DFT results

Compound & System & Theory & Remark & a-axis high-frequency permittivity ε$_∞$ & Relative permittivity at optical frequencies for E ∥ b & ε$_∞$ (E ∥ c) \\
\hline
KNbO$_3$ with the perovskite structure & (001) film at 0% biaxial strain, space group R3m, pseudocubic axes a ≤ b & DFT (LDA) & the same calculation in PBEsol on the r2SCAN+rVV10 structure missed its lab check & 5.86 & 5.86 & 5.83 \\
layered Ruddlesden-Popper perovskite Ca$_3$Hf$_2$O$_7$ & (001) film at +2% biaxial strain, space group Cmc21, the ideal Ruddlesden-Popper cell's axes a ≤ b & DFT (LDA) & the same calculation in PBEsol on the r2SCAN+rVV10 structure missed its lab check & 4.26 & 4.26 & 4.14 \\
coherent, periodic multilayer of rock-salt-type MgO and BeO with layers parallel to (111) & 2 and 1 cation planes in turn, stress-free, space group Pc, pseudocubic axes a ≤ b ≤ c & PBEsol on r²SCAN+rVV10 geometries & this method missed its lab check; the rock-salt cell is probably only metastable; the rock-salt cell is far from its ideal form; functionals give different space groups & 3.12 & 3.12 & 3.14 \\
(Al, Ta) co-doped rutile TiO$_2$ with 1 Al and 1 Ta on Ti sites in 8 formula units & lowest arrangement found, (110) film clamped to the lattice of MoO2, space group Cm, the ideal rutile cell's axes a ≤ b & PBEsol on r²SCAN+rVV10 geometries & this method missed its lab check; for one orientation of the dopants & 5.97 & 5.97 & 7.23 \\
rock-salt MgO & stress-free, space group Fm-3m, pseudocubic axes a ≤ b ≤ c & r²SCAN+rVV10 & not checked against measurements; from finite fields, so perhaps 2-3% low & 2.91 & 2.91 & 2.91 \\
4-formula-unit perovskite SrTiO$_3$ cell containing 1 Y and 1 Nb in place of Ti atoms & lowest arrangement found, stress-free, space group P1, pseudocubic axes a ≤ b ≤ c & PBEsol on r²SCAN+rVV10 geometries & this method missed its lab check & 5.05 & 5.06 & 5.07 \\
8-formula-unit anatase TiO$_2$ cell containing 2 substitutional In_Ti and 2 interstitial H_i & lowest arrangement found, stress-free, space group P1, the ideal anatase cell's axes a ≤ b & DFT-PBEsol & the same calculation in PBEsol on the r2SCAN+rVV10 structure missed its lab check & 5.64 & 5.94 & 5.29 \\
superlattice of alternating (100) layers of anatase TiO$_2$ and GeO$_2$ & 1 and 1 cation planes in turn, stress-free, space group P21/m, the ideal anatase cell's axes & DFT-PBEsol & the same calculation in PBEsol on the r2SCAN+rVV10 structure missed its lab check & 5.37 & 5.37 & 5.17 \\
4-formula-unit perovskite SrTiO$_3$ cell containing 1 In and 1 Nb in place of Ti atoms & lowest arrangement found, stress-free, space group P1, pseudocubic axes a ≤ b ≤ c & DFT-PBEsol & the same calculation in PBEsol on the r2SCAN+rVV10 structure missed its lab check & 5.23 & 5.24 & 5.29 \\
Al-substituted rutile TiO$_2$ (8-f.u. supercell, 2 Al_Ti, 1 oxygen vacancy) & lowest arrangement found, (001) film at +2% biaxial strain, space group Cm, the ideal rutile cell's axes a ≤ b & DFT (LDA) & the same calculation in PBEsol on the r2SCAN+rVV10 structure missed its lab check & 5.45 & 5.45 & 6.50 \\
SrTiO$_3$ with the perovskite structure & (110) film at -3% biaxial strain, space group Imm2, pseudocubic axes a ≤ b & DFT-PBEsol & the same calculation in PBEsol on the r2SCAN+rVV10 structure missed its lab check & 6.25 & 6.25 & 6.29 \\
LaLuO$_3$ with the perovskite structure & (001) film at +1% biaxial strain, space group P21/m, pseudocubic axes a ≤ b & PBEsol on r²SCAN+rVV10 geometries & this method missed its lab check & 4.71 & 4.51 & 4.69 \\
anatase TiO$_2$ co-doped with 1 Be and 2 Ta on Ti sites per 16 formula units & lowest arrangement found, stress-free, space group P1, the ideal anatase cell's axes a ≤ b & DFT-PBEsol & the same calculation in PBEsol on the r2SCAN+rVV10 structure missed its lab check & 6.43 & 6.37 & 5.88 \\
Mg-substituted rutile TiO$_2$ (8-f.u. supercell, 1 Mg_Ti, 1 oxygen vacancy) & lowest arrangement found, (110) film clamped to the lattice of SnO2, space group P1, the ideal rutile cell's axes a ≤ b & DFT-PBEsol & the same calculation in PBEsol on the r2SCAN+rVV10 structure missed its lab check; for one orientation of the dopants & 5.57 & 5.55 & 5.81 \\
layered Ruddlesden-Popper perovskite Sr$_3$Ti$_2$O$_7$ & (001) film at +1% biaxial strain, space group I4/mmm, the ideal Ruddlesden-Popper cell's axes a ≤ b & PBEsol on r²SCAN+rVV10 geometries & this method missed its lab check & 5.51 & 5.51 & 5.28 \\
anatase TiO$_2$:Hf (1 Hf_Ti per 8 f.u.) & (001) film at +2% biaxial strain, space group P2, the ideal anatase cell's axes a ≤ b & PBEsol on r²SCAN+rVV10 geometries & this method missed its lab check & 6.37 & 6.37 & 5.98 \\
defective SrHfO$_3$ (perovskite, 8 f.u. cell, 1 Hf vacancy + 2 O vacancies) & lowest arrangement found, stress-free, space group P1, pseudocubic axes a ≤ b ≤ c & PBEsol on r²SCAN+rVV10 geometries & this method missed its lab check & 4.18 & 4.16 & 4.17 \\
Ruddlesden-Popper Sr3Hf2O7 & stress-free, space group Cmc21, the ideal Ruddlesden-Popper cell's axes a ≤ b & DFT (LDA) & the same calculation in PBEsol on the r2SCAN+rVV10 structure missed its lab check & 4.24 & 4.24 & 4.21 \\
perovskite SrTiO$_3$ with 1 Sr replaced by Zn in a supercell of 4 formula units & stress-free, space group Pm, pseudocubic axes a ≤ b ≤ c & DFT (LDA) & the same calculation in PBEsol on the r2SCAN+rVV10 structure missed its lab check & 6.29 & 6.04 & 5.52 \\
layered Ruddlesden-Popper perovskite Ba$_2$TiO$_4$ & (001) film at -2% biaxial strain, space group I4/mmm, the ideal Ruddlesden-Popper cell's axes a ≤ b & DFT-PBEsol & the same calculation in PBEsol on the r2SCAN+rVV10 structure missed its lab check & 5.42 & 5.42 & 4.99 \\
Zr-doped rutile TiO$_2$ (1 Zr replacing Ti in 8 formula units) & (110) film clamped to the lattice of MoO2, space group Cm, the ideal rutile cell's axes a ≤ b & DFT-PBEsol & the same calculation in PBEsol on the r2SCAN+rVV10 structure missed its lab check; for one orientation of the dopants & 6.14 & 6.14 & 7.71 \\
TiO$_2$:Al,F (rutile, 1 Al_Ti + 1 F_O in 8 f.u.) & lowest arrangement found, (110) film clamped to the lattice of MoO2, space group P1, the ideal rutile cell's axes a ≤ b & PBEsol on r²SCAN+rVV10 geometries & this method missed its lab check & 5.71 & 5.65 & 7.07 \\
TiO$_2$:Al,F (rutile, 1 Al_Ti + 1 F_O in 8 f.u.) & lowest arrangement found, (001) film at -2% biaxial strain, space group Cm, the ideal rutile cell's axes a ≤ b & PBEsol on r²SCAN+rVV10 geometries & this method missed its lab check & 6.51 & 6.51 & 7.38 \\
8-formula-unit perovskite SrHfO$_3$ cell containing 1 Al and 1 Ta in place of Hf atoms & lowest arrangement found, stress-free, space group P-1, pseudocubic axes a ≤ b ≤ c & PBEsol on r²SCAN+rVV10 geometries & this method missed its lab check & 4.46 & 4.46 & 4.47 \\